Calculated properties

Q: What does r2SCAN+rVV10 give for ordered La2Ni3AuSi0.5Ge3.5 (space group No. 121)?
A: The cell volume per atom is 18 Å³/atom.

Task: estimate the PET-MAD-S 1.6 (machine-learned potential) result for W3MoSi8 (space group Cmmm).
Answer: cell volume per atom 13 Å³/atom

Q: What does HSE06 give for Sr4Zn (space group No. 139)?
A: The cell volume per atom is 46 Å³/atom.

Q: What does r2SCAN give for TaW2CN2 (space group No. 156)?
A: The cell volume per atom is 11 Å³/atom.

Q: What does r2SCAN give for Pb2TiO4 (space group No. 139)?
A: The cell volume per atom is 14 Å³/atom.

Task: estimate the SevenNet-0 (machine-learned potential) result for Pt4Zn3Al (space group I4/mmm).
Answer: cell volume per atom 15 Å³/atom

Q: What does PET-OMat-S (machine-learned potential) give for Mn3FePd4 (space group No. 10) ((001) plane strained biaxially by +0.5%)?
A: The cell volume per atom is 15 Å³/atom.

Q: What does HSE06 give for W3Si2 (space group No. 127)?
A: The cell volume per atom is 14 Å³/atom.

Q: What does MACE-MPA-0 (machine-learned potential) give for CaMgY2O8 (space group No. 8)?
A: The cell volume per atom is 14 Å³/atom.

Q: What does r2SCAN give for LiLuNiSn (space group No. 216)?
A: The cell volume per atom is 17 Å³/atom.

Task: estimate the HSE06 result for lithium tetrachlorogallate (space group No. 82) (at a pressure of 2 GPa).
Answer: cell volume per atom 24 Å³/atom

Task: estimate the PBEsol result for Mn2Fe2CoNi3 (space group Fmmm) (remark: doubtful: the cells may differ in a second way, such as a distortion that only some of them made, so their differences needn't come from the stated change).
Answer: cell volume per atom 11 Å³/atom